Computed values

| formula | space group | system | functional | remark | result | measured |
|---|---|---|---|---|---|---|
| TiAu3 | I4/mmm | (100) surface, 4.3 Å film | GGA-PBE | - | surface energy 1.03 J/m2 | - |
| TiPtGe2 | Pmc21 | (010) surface, 6.5 Å film | GGA-PBE | - | computed E_gap 0.00 eV | - |
| ordered Sr0.5Ca0.5TiO3 | I-42m, #121 | - | GGA-PBEsol | - | computed smallest valence-to-conduction band gap at the same k-point 2.247 eV | - |
| ordered Sn0.5Si0.5O2 | P321, #150 | - | GGA-PBE | - | E_form -1.86 eV/atom | - |
| ordered K2Se2.5S0.5 | Cm, #8 | - | r2SCAN+D3(BJ) | doubtful | one-third of the trace of the high-frequency dielectric tensor 5.105; static refractive index n(0) averaged over directions 2.260 | - |
| stishovite (silica) | - | (100)-oriented surface, slab thickness = 4.2 Å | MS2 | - | E_vac − E_CBM 4.12 eV | SiO2 (amorphous): electron affinity = 0.9 eV (298 K) |
| HfSnSi2O8 | Imm2, #44 | - | GGA-PBEsol | - | E_form -2.62 eV/atom | - |
| MnFePd6 | Fm-3m, #225 | Pd(Mn)^{×} defect, supercell size: 32 atoms, reference: pure elements | PET-OMat-S (machine-learned potential) | - | energy of formation 1.04 eV | - |
| CuInTe2 | P3m1 | - | GGA-PBE | - | lowest optical phonon frequency at Γ (imaginary shown as negative) 26.20 cm-1 | - |
| boron phosphide (BP) | P6_3/mmc, #194 | Si(P) defect, sublattice concentration 1/18 | rev-vdW-DF2 | - | substitutional energy 1.72 eV | - |
| AgP2BiSe6 | R-3, #148 | sheet, 1 layer thick | r2SCAN+D3(BJ) | doubtful | E_vac − E_CBM 3.97 eV | - |
| (11-20)-oriented WTiN2 surface | P-3m1, #164 | slab thickness = 8.6 Å | WC | - | electronic density of states near the Fermi level (within about 0.2 eV) 0.452 states/eV per atom | - |